Simulation summary

Crystal & Space group & System & Functional & Result \\
\hline
MgZn$_3$Hg$_2$Te$_6$ & No. 5 & +1.6% (001) biaxial strain & revM11 & computed E$_g$ (direct) 5.473 eV \\
RbGeO & No. 139 & at a pressure of 2 GPa & r²SCAN & a-axis lattice constant 3.895 Å; c 19.26 Å; ρ$_{calc}$ 3.957 g/cc; mean NN distance 2.108 Å; smallest first-neighbour distance of germanium 1.765 Å; longest Ge bond length in the first coordination shell 1.765 Å \\
CuAgGeS$_3$ & No. 8 & - & GGA-PBEsol & a-axis lattice constant 12.59 Å; length of lattice vector b 3.787 Å; c 5.494 Å; ρ$_{calc}$ 4.786 g/cc; mean NN distance 2.270 Å; conventional unit-cell parameter β 115.6 deg \\
barium aluminum niobate & No. 225 & - & WC & computed energy band gap 3.04 eV \\